First-principles data

## ZrTiSi2 (Pmn21)
rev-vdW-DF2 results
calculated band gap Eg: 0.00 eV